Calculated properties

| Formula | Symmetry | Case | Method | Remark | Transition level above the bulk valence band (0/-1, at the core) [eV] | Transition level above the bulk valence band (+1/0, in the bulk) [eV] |
|---|---|---|---|---|---|---|
| Si | Fd-3m | interstitial Co at the 30° Shockley partial, Burgers vector 1/6⟨112⟩, line along ⟨110⟩, glide plane (111), core structure: glide set, with its core atoms paired along the line, one defect per 15.4 Å of line | DFT (r2SCAN) | not checked against measurements | 0.53 | 0.55 |